Simulation summary

boron arsenide (BAs) [F-43m, #216], Sc on B's site at the coherent twin boundary on (111), rotation-type twin, total supercell charge 0 by r²SCAN (VASP) -> net atomic charge of Sc from Bader analysis, site nearest the fault plane 1.5 e, minimum Sc–As separation for the site nearest the fault plane 2.398 Å, Sc off-site displacement (site nearest the fault plane) 1.03 Å, Bader charge of Sc far from the fault 1.5 e, smallest scandium–arsenic separation well away from the fault 2.397 Å, distance of the Sc atom from its ideal site in the bulk-like region far from the fault 1.03 Å
titanium silicon carbide (Ti<sub>3</sub>SiC<sub>2</sub>) [P6<sub>3</sub>/mmc, #194], Sc substituting for Ti (Sc<sub>Ti</sub>), lowest-energy inequivalent site by r²SCAN -> Sc Bader charge 1.59 e, μ(Sc) 0 Bohr magnetons, relaxation volume ΔV<sub>rel</sub> 5.6 Å³, minimum Sc-C distance 2.21 Å, minimum Sc-Si distance 2.74 Å
single Sc atom on Se-deficient freestanding monolayer 1T-HfSe<sub>2</sub>, one Se atom removed from the top surface, as adsorbed, bottom-side approach by r²SCAN+rVV10 -> net Bader charge of Sc 1.44 e, minimum Sc–Se distance 2.50 Å, minimum Sc–Hf distance 3.23 Å
Ru<sub>2</sub>Al<sub>3</sub> [I4/mmm, #139], Sc substituting for Al (Sc<sub>Al</sub>), lowest-energy inequivalent site by r²SCAN -> Sc Bader charge 1.53 e, μ(Sc) 0 Bohr magnetons, relaxation volume ΔV<sub>rel</sub> 6.6 Å³, minimum Sc-Ru distance 2.71 Å, minimum Sc-Al distance 2.81 Å
cubic scandium oxide [Ia-3, #206], vacancy–F complex (V<sub>O</sub>–F<sub>O</sub>), q = -1 by r²SCAN (remark: leaves out electrons in basins with no nucleus) -> Bader charge of one Sc atom 1.4 Å from the defect center 1.37 e, Bader charge of one O atom 2.0 Å from the defect center -1.42 e, Bader charge of one Sc atom 2.8 Å from the defect center 2.06 e, Bader charge of one Sc atom 2.9 Å from the defect center (3rd highest of 3 distinct values at that distance) 1.74 e, q<sub>Bader</sub>(Sc) for one atom at 2.9 Å from the defect center (2nd highest in value of 3 site types there) 1.86 e, QTAIM charge on one Sc atom 2.9 Å away from the defect center (highest of the 3 different values there) 2.07 e
gallium nitride (GaN), Sc–Al complex (Sc<sub>Ga</sub>–Al<sub>Ga</sub>), charge 0, atom: Sc with 4 N at 2.06 to 2.07 Å, part of the defect by r²SCAN -> ground-state q<sub>Bader</sub>(Sc) 1.87 e
Rh [Fm-3m], cleavage through a sheet of Sc on Rh sites in the (111) plane, 4.0 Sc per nm² or 1 per 4 primitive cells of the plane, neutral cell, cut between atomic planes 2.19 Å apart, with Sc on the relaxed surface after cleaving by r²SCAN (remark: r2SCAN probably overstates the clean faces' magnetism) -> Sc Bader charge 1.57 e, minimum Sc-Rh distance 2.701 Å, Sc height above the topmost host atom 0.27 Å